First-principles data

We ran DFT-HSE06 on tetragonal In3GaBi4 in P-4m2, #115 and found that its lowest optical-branch frequency at the BZ center (negative for an imaginary mode) is 25.52 cm^-1.

When trigonal HfV2S4Se2 in P-3m1, #164 is calculated with rVV10, the lowest optical-branch frequency at the BZ center (negative for an imaginary mode) is 23.74 cm^-1.

We ran DFT-PBEsol on monoclinic W2AlInO8 in Cm, #8 and found that its theoretical Eg is 0.86 eV.

When MgScGaO4 in Imma is calculated with DFT-r2SCAN, the theoretical lowest direct bandgap is 3.634 eV.